Computed values

compound & space group & system & theory & remark & result \\
\hline
KHgBr3 & Pm-3m & - & optB86b-vdW & - & density of states within about 0.2 eV of the Fermi level 0.178 states/eV per atom \\
Cs$_2$ScAgCl$_6$ & Fm$\bar{3}$m & - & PBEsol & - & volume 27.5 Å³/atom \\
SrAu$_3$Sn & P4/nmm & - & r2SCAN & - & volume 24.3 Å³/atom \\
CuAgTlAlS4 & I-4 & - & HSE06 & - & volume 21.8 Å³/atom \\
PdSi & F-43m & - & HSE06 & - & density of states within about 0.2 eV of the Fermi level 0.369 states/eV per atom; mean Fermi velocity 11.71 10⁵ m/s; energy relative to the Pnma structure 617.9 meV/atom \\
Mg2ZrAu2Ga2 & R-3m & - & PET-MAD-S 1.6 (machine-learned potential) & - & energy of formation -0.53 eV/atom \\
NpIr$_2$Si$_2$ & P4/nmm & +1.5% uniaxial strain parallel to [001] & PBEsol & not the ground state & lattice constant a 4.060 Å; lattice constant c 9.959 Å; density 13.71 g/cm³; mean distance to the nearest neighbour 2.531 Å; shortest distance from Np to its first shell of neighbours 3.083 Å; longest distance from Np to its first shell of neighbours 3.264 Å \\
Ti$_3$Pd$_5$ & P4/mmm & pressurized to 5 GPa & MEAM (force field) & - & volume 14.8 Å³/atom \\
ordered Hf$_{0.5}$Ti$_{1.5}$Sn & P$\bar{3}$m1 & P$\bar{3}$m1 ordering, 57% unlike pairs & optB88-vdW & doubtful: it includes the strain energy of another functional's geometry & energy relative to the P-6m2 order -75.96 meV/atom \\
NbAs$_2$ & C2/m & C2 before optimization & r2SCAN & - & bulk modulus 135 GPa \\
InGa3P4 & P3m1 & -3% biaxial strain in the (10-10) plane & rev-vdW-DF2 & - & hole mass (harmonic mean over directions) 0.279 m_e; energy relative to the unstrained cell 20.94 meV/atom; mean in-plane stress, positive in tension -5.197 GPa \\
CB$_4$Cl$_6$O & R3m & +3% shear deformation between [0001] and [11$\bar{2}$0] & DD-RSH-CAM & - & calculated smallest direct gap 7.781 eV \\
In$_3$BP$_3$As & Amm2 & - & sX-LDA & doubtful: the gap is so narrow that the bands may be crossed or inverted & calculated smallest direct gap 0.048 eV \\
Pd3Ag2 & P4/mmm & +2% biaxial strain in the (001) plane & HSEsol & - & volume 15.5 Å³/atom \\
CdHfN2 & I41/amd & on the lattice of ZnHfN2 & PBEsol & - & hole mass (harmonic mean over directions) 0.531 m_e; median energy of the optical transitions 5.268 eV \\
A15 V$_3$Co & - & - & HSE03 & - & calculated band gap 0.00 eV \\
In$_3$PAs$_2$ & Immm & - & HSE06 & - & volume 22.1 Å³/atom \\
NaInAs & C2/m & - & r2SCAN & - & hole mass (harmonic mean over directions) 0.435 m_e \\
In$_5$As$_3$S$_3$ & Pmm2 & (010)-plane biaxial strain: +3.6%, cell clamped out of plane & r2SCAN & - & energy relative to the unstrained cell 19.46 meV/atom; mean in-plane stress, positive in tension 2.900 GPa \\
Mn$_2$CoPb & F$\bar{4}$3m & at the lattice parameters of Mn$_2$CoGe & rSCAN & - & density of states within about 0.2 eV of the Fermi level 0.894 states/eV per atom; mean Fermi velocity 2.782 10⁵ m/s; spin polarisation near the Fermi level -58.45 %; largest spin moment on one atom 3.438 μB \\
Ge$_2$PtSe$_2$Te$_2$ & C2/m & - & rev-vdW-DF2 & - & volume 25.2 Å³/atom \\
VPt & Pm$\bar{3}$m & - & WC & - & density of states within about 0.2 eV of the Fermi level 1.786 states/eV per atom; mean Fermi velocity 3.008 10⁵ m/s; spin polarisation near the Fermi level 43.94 %; largest spin moment on one atom 1.507 μB \\
Sr2Ca2AsBiO & I4mm & +3% biaxial strain in the (110) plane & PBEsol+D3(BJ) & doubtful & hole mass (harmonic mean over directions) 0.255 m_e \\
Sc$_3$Cu$_2$Li & P4/mmm & - & r2SCAN & - & bulk modulus 52 GPa \\